DFT results

Within DFT (PBEsol), perovskite BaZrO3 with 4 Zr replaced by Sn in a supercell of 8 formula units (one quasi-random cell, stress-free, space group P2/m, pseudocubic axes a ≤ b ≤ c, single domain at 0 K and fixed strain) (remark: not checked against measurements; its symmetry isn't settled) is found to have a large-signal εr (E ∥ b, ±1 MV/cm) of 32.4, a change in polarization along b on applying 1 MV/cm of 2.78 μC cm⁻² and an energy storage density at 1 MV/cm along b of 1.39 J/cm³. a perovskite BaTiO3 supercell of 8 formula units with 1 Ti replaced by Ga and 1 H added interstitially (lowest arrangement found, stress-free, space group P1, pseudocubic axes a ≤ b ≤ c, single domain at 0 K and fixed strain) was studied in r²SCAN+rVV10 with PBEsol's Born charges and ε∞ (remark: this method missed its lab check; the cell is polar, so this may be a frozen ferroelectric's response), where its relative permittivity εr in the a direction from the D–E chord between ±1 MV/cm equals 156, its ΔPa at E = 1 MV/cm (stiffer polarity) equals 13.46 μC cm⁻², its stored energy density ∫E dP from 0 to 1 MV/cm along a, in the stiffer sense equals 4.29 J/cm³, its a-axis polarisation induced by a field of 1 MV/cm in the more polarisable sense equals 14.06 μC cm⁻² and its energy stored per unit volume at 1 MV/cm along a, in the more easily polarised sense equals 5.49 J/cm³.